Computed values

one Ru atom on free-standing pristine monolayer GaS, at the transition state for passing through; r²SCAN+rVV10 (remark: the highest hop lies on one face, not in the crossing); out-of-plane distance from the centre plane of the sheet: 3.85 angstrom; Ru Bader charge: 0.30 e; atomic moment of ruthenium by Hirshfeld analysis: 1.75 μ_B; total magnetization: 2 μ_B; distance of closest approach between Ru and S atoms: 2.34 angstrom; sheet deformation energy: 0.20 eV
single In atom on freestanding graphene containing a 21.8° tilt grain boundary composed of 5-7 rings, activated state for permeation through the membrane; r²SCAN+rVV10; out-of-plane distance from the centre plane of the sheet: 0.08 angstrom; In Bader charge: 1.37 e; atomic moment of indium by Hirshfeld analysis: 0.02 μ_B; total magnetization: 1 μ_B; distance of closest approach between In and C atoms: 1.99 angstrom; sheet deformation energy: 11.98 eV
single Li atom on freestanding monolayer h-BN with a divacancy, at its adsorption site; r²SCAN+rVV10 (remark: this method missed its lab check); out-of-plane distance from the centre plane of the sheet: 1.12 angstrom
Rh adatom on free-standing single-layer hexagonal BN with a four-atom vacancy (one N plus its three nearest neighbours) and 6 O-substituted rim atoms, at its adsorption site; r²SCAN+rVV10 (remark: this method missed its lab check); out-of-plane distance from the centre plane of the sheet: 1.62 angstrom
isolated Na atom on a suspended pristine 1T-SnS$_{2}$ monolayer, activated state for permeation through the membrane; r²SCAN+rVV10; out-of-plane distance from the centre plane of the sheet: 0.52 angstrom; Na Bader charge: 0.83 e; distance of closest approach between Na and S atoms: 2.63 angstrom; distance of closest approach between Na and Sn atoms: 2.71 angstrom; sheet deformation energy: 3.45 eV
one Fe atom on free-standing monolayer h-BN with a four-atom hole (one N and its three neighbours) whose 6 rim atoms each carry one H, where it lands; r²SCAN+rVV10 (remark: this method missed its lab check); out-of-plane distance from the centre plane of the sheet: 1.94 angstrom
isolated Ta atom on substrate-free 1H-WSe$_{2}$ single layer with a through-thickness Se divacancy, one Se atom missing from each face at the same lateral site, at its adsorption site; r²SCAN+rVV10 (remark: this method missed its lab check); out-of-plane distance from the centre plane of the sheet: 1.76 angstrom
single V atom on freestanding graphene containing a 21.8° tilt grain boundary composed of 5-7 rings, at its adsorption site; r²SCAN+rVV10 (remark: this method missed its lab check); out-of-plane distance from the centre plane of the sheet: 1.53 angstrom
single-atom Hf on a free-standing graphene monolayer with a C divacancy, activated state for permeation through the membrane; r²SCAN+rVV10; out-of-plane distance from the centre plane of the sheet: 0.00 angstrom; Hf Bader charge: 2.32 e; atomic moment of hafnium by Hirshfeld analysis: 0.00 μ_B; total magnetization: 0 μ_B; distance of closest approach between Hf and C atoms: 2.09 angstrom; sheet deformation energy: 4.37 eV
isolated W adatom on free-standing graphene containing a Stone-Wales defect, at its adsorption site; r²SCAN+rVV10 (remark: this method missed its lab check); out-of-plane distance from the centre plane of the sheet: 1.30 angstrom
single Sn atom on freestanding graphene with a four-atom vacancy (one C atom and its three neighbours missing), activated state for permeation through the membrane; r²SCAN+rVV10 (remark: a lower path may be missing); out-of-plane distance from the centre plane of the sheet: 0.02 angstrom; Sn Bader charge: 1.52 e; distance of closest approach between Sn and C atoms: 2.14 angstrom; sheet deformation energy: 4.77 eV
Mn adatom on a free-standing 1T-HfS$_{2}$ monolayer with a nearest-neighbour S divacancy across the layer, one vacancy in the top and one in the bottom face, at its adsorption site; r²SCAN+rVV10 (remark: this method missed its lab check); out-of-plane distance from the centre plane of the sheet: 1.65 angstrom
Ga adatom on a free-standing 1T-PtS$_{2}$ monolayer with a nearest-neighbour S divacancy across the layer, one vacancy in the top and one in the bottom face, activated state for permeation through the membrane; r²SCAN+rVV10; out-of-plane distance from the centre plane of the sheet: 0.79 angstrom; Ga Bader charge: 0.86 e; atomic moment of gallium by Hirshfeld analysis: 0.01 μ_B; total magnetization: 1 μ_B; distance of closest approach between Ga and Pt atoms: 2.34 angstrom; distance of closest approach between Ga and S atoms: 2.38 angstrom
lone Sb atom on substrate-free pristine single-layer graphene, at its adsorption site; r²SCAN+rVV10 (remark: this method missed its lab check); out-of-plane distance from the centre plane of the sheet: 3.62 angstrom
one Mn atom on defect-free freestanding single-layer 1H-TaS$_{2}$, at its adsorption site; rev-vdW-DF2 (remark: the same calculation in r2SCAN+rVV10 missed its lab check); out-of-plane distance from the centre plane of the sheet: 2.23 angstrom
one Na atom on a free-standing 1H-WS$_{2}$ sheet missing one complete WS_6 trigonal prism, at its adsorption site; r²SCAN+rVV10 (remark: this method missed its lab check); out-of-plane distance from the centre plane of the sheet: 1.74 angstrom